According to PBEsol (partly with r2SCAN force constants) + T-matrix and Boltzmann transport, Li_C in 3C-silicon carbide (F4̄3m) (charge +1, 2 unpaired electrons, Li relaxed off the site, like an interstitial beside a vacancy, no free-carrier scattering, 1e20 defects/cm³) (remark: the same calculation in r2SCAN missed its lab check on dopants that give free carriers; the defect's scattering is probably a little low; leaves out scattering by the defect's spin or reorientation; may not be converged in the phonon mesh; from a small supercell, whose images affect the defect strongly; rough, as an atom is too loosely held to be harmonic; sensitive to a small gap between the defect's levels) has a k_L (T = 200 K) of 78.3 W m-1 K-1, a k_L (T = 400 K) of 72.2 W m-1 K-1 and a k_L (T = 600 K) of 60.7 W m-1 K-1.
At the PBEsol (partly with r2SCAN force constants) + T-matrix and Boltzmann transport level, H_O in m-zirconia (threefold O site, charge -1, no free-carrier scattering, 1e20 defects/cm³, averaged over directions) (remark: the same calculation in r2SCAN missed its lab check on dopants that give free carriers; the defect's scattering is probably a little low; the change in the bonds probably reaches beyond the atoms calculated; the host's anharmonic force constants fit less well than usual; rough, as an atom is too loosely held to be harmonic; sensitive to a small gap between the defect's levels) shows a k_L (T = 200 K) of 13.4 W m-1 K-1, a k_L (T = 400 K) of 7.02 W m-1 K-1 and a k_L (T = 600 K) of 5.01 W m-1 K-1.